Calculated properties

Q: What does RPBE//rev-vdW-DF2 give for the reaction Al(N(CH3)2)(iPr-amd)* → Al(iPr-amd)* + N(CH3)2* on Al/Cu-terminated η2-CuAl(001) (axes b < c < a) (iPr-amd: N,N'-diisopropylacetamidinate) (remark: this method puts whole depositions too far uphill)?
A: The energy of reaction with all species adsorbed separately is 0.66 eV.

Task: estimate the r2SCAN+rVV10//rev-vdW-DF2 result for the reaction AlH2(acac)* → AlH(acac)* + H* on Co(0001) (acac: acetylacetonate) (remark: this method puts whole depositions too far uphill).
Answer: energy of reaction with all species adsorbed separately -1.08 eV

Q: What does optB88-vdW//rev-vdW-DF2 give for the reaction Zr(cyclo[C(CH2)CHCHCHCH])(MeCp)* → Zr(MeCp)* + cyclo[C(CH2)CHCHCHCH]* on Al-terminated D023-ZrAl3(110) (remark: this method puts whole depositions too far uphill)?
A: The energy of reaction with all species adsorbed separately is -0.56 eV.

Q: What does optB88-vdW//rev-vdW-DF2 give for the surface reaction AlI3* → AlI2* + I* over θ-CuAl2(101) (Al/Cu termination) (remark: this method puts whole depositions too far uphill)?
A: The energy of reaction with all species adsorbed separately is -0.08 eV.

Task: estimate the optB88-vdW//rev-vdW-DF2 result for the elementary step SiH3* → SiH2* + H* on the Si-terminated (210) surface of HfSi (cell with b < c < a) (remark: not checked against measurements).
Answer: energy of reaction with all species adsorbed separately 0.03 eV

Q: What does RPBE//r2SCAN+rVV10 give for the reaction SiHCl2* → SiHCl* + Cl* (decomposition of an adsorbed fragment; the group's Cl moves to a surface Ge atom that is three or more bonds from its site, and its Si atom bonds to a surface Ge atom that is two bonds from its site) at the two atoms of one dimer (Ge-SiHCl2 and Ge-H) on otherwise clean Si(001)-2×1, with its top layer of Ge (2.36 nm² cell) (remark: not checked against measurements; the reference surface relaxed to a lower form)?
A: The Δ_rE is 0.44 eV and the reaction energy to the product, at the best site found is -0.01 eV.

Task: estimate the HSE06-D3(BJ)//r2SCAN+rVV10 result for the ligand transfer O* + CF4 → O-CF3* + F*, which hands F to a top In atom (originally bonded to 5 O) on clean In2O3(111) surface of the bixbyite phase (1.78 nm² surface cell) (remark: not checked against measurements; the ligand ends on another atom).
Answer: reaction energy from the separated reactants to the product -1.79 eV

Q: What does rev-vdW-DF2 give for CH3CH(C)NCHCNC(CH2)CH2* dissociation to CH3CH(C)NCHCNC(CH)CH2* + H* at the (111) surface of nickel (remark: not checked against measurements)?
A: The energy of reaction with all species adsorbed separately is 0.43 eV.